Calculated properties

| Compound | Case | Functional | Remark | Energy of removal at the most favourable site found, using surface ligands where any are needed [eV] |
|---|---|---|---|---|
| HCl-covered Si(110):H (one H atop each top-layer Si atom, 2.4 adsorbed HCl per nm²) | removal of one surface atom as SiHCl2(g), 1.25 nm² cell | RPBE//r²SCAN+rVV10 | not checked against measurements; a rebuilt layer, which a real surface needn't reach; an upper bound | 2.68 |